First-principles data

CuHgTlTe3 (Cm, No. 8) by DFT (LDA) => formation energy -0.10 eV/atom
FePd (iron palladium) (Pm-3m, No. 221) by vdW-DF-cx (remark: not the ground state) => formation energy 0.11 eV/atom
Ca4GaTaO8 (Cmmm, No. 65) by MACE-MPA-0 (machine-learned potential) => formation energy -2.90 eV/atom
Pb3Zn3SeTe5 (P2/m, No. 10) by PET-OMAD-S (machine-learned potential) => formation energy -0.24 eV/atom
Sc4GeTe3 (Pm-3m, No. 221), Immm order with 50% unlike pairs by MACE-MPA-0 (machine-learned potential) => formation energy -1.05 eV/atom
Ca3CuN2O (P4/mmm, No. 123) by hybrid DFT (HSE06) => formation energy -1.15 eV/atom
AuSnSb (P-43m, No. 215) by DFT (r2SCAN) => formation energy 0.03 eV/atom
C6H2B2F2Se4 (P-1) by rev-vdW-DF2 => formation energy -0.32 eV/atom
WCu5 (P-62m, No. 189) by DFT (LDA) (remark: doubtful: it includes the strain energy of another functional's geometry) => formation energy 0.28 eV/atom
ordered Hf0.5Ti0.5VSeTe3 (P1, No. 1) by r2SCAN+D3(BJ) => formation energy -0.76 eV/atom
ZrSn3SSe7 (P3m1) by DFT (LDA) => formation energy -0.62 eV/atom
C12H8Br2AgN4 (P-1, No. 2) by HSE06+D3(BJ) (remark: doubtful: it includes the strain energy of another functional's geometry) => formation energy 0.07 eV/atom
Hf2FeN (R3m, No. 160) by TM (remark: doubtful: it includes the strain energy of another functional's geometry) => formation energy -0.79 eV/atom
Sr6SnO8 (Fm-3m) by DFT (LDA) => formation energy -3.03 eV/atom
AlSiSb (P-3m1, No. 164) by BLYP => formation energy -0.08 eV/atom
Ti2W3Ni (C2, No. 5) by hybrid DFT (HSE06) => formation energy 0.23 eV/atom